First-principles data

With RPBE//rev-vdW-DF2, we obtain for CH3O on the hfac-covered Ir(211) surface (1.6 hfac nm⁻²) (1.82 nm² cell, hfac: hexafluoroacetylacetonate) (remark: the same calculation in rev-vdW-DF2 missed its lab check on clean surfaces) an E_form (ref. CH4(g), H2O(g), H2(g)) of 0.69 eV. Calculations on the reaction Si2Cl6* → 2 SiCl3* on Ni/Si-terminated NiSi(111) precovered with 1.9 acac per nm² (1.54 nm² cell, acac: acetylacetonate) with optB88-vdW//rev-vdW-DF2 (remark: the same calculation in rev-vdW-DF2 missed its lab check on clean surfaces' barriers; DFT didn't follow the whole path; the clean surface's cell may differ in width; the clean surface's value is doubtful; further bonds break past the saddle; it binds differently on the clean surface) yield a ΔETS relative to the clean surface (gas-phase reference for both) of 0.19 eV. Calculations on an O atom (bonded to 2 In and 2 Zn at 1.91 to 2.23 Å) (the lower in coupling of 2 such) in amorphous multicomponent oxide with In, Ga and Zn cations in a mole ratio of 5:1:3 (melt-quench model no. 5, without defects) with r²SCAN (remark: such values missed their lab check; a learned potential made the glass) yield a C_Q(¹⁷O) of -1.22 MHz and a quadrupole asymmetry parameter η of 0.48. With PBEsol ΔSCF on r²SCAN+rVV10 geometries, we obtain for a surface Zn atom (bonded to 3 F and O, and to O of the adsorbate; 1.3 Å below the adsorbate-free surface's top heavy atom) beside reacted hexafluoroacetylacetone (enol) (split into C5HF6O2 (on Zn) and H (on O)) on wurtzite ZnO(10-10) bearing 11.9 F per nm² after fluorination (coverage = 0.75/nm2) (remark: its lab check passed, but had no case like this; the surface is metastable, as it has a lower form; its calibration, in a metal, may not carry over; other products may be lower) a Zn 2p3/2 core-level binding energy (CLBE, from the surface's pre-adsorption vacuum level, aligned to one measured peak) of 1028.03 eV.